Computed values

formula	space group	functional	excess of the smallest direct bandgap over the fundamental bandgap at the DD-r2SCANH level [eV]
ZnKP	P63/mmc	DD-r2SCANH with spin-orbit coupling	0.00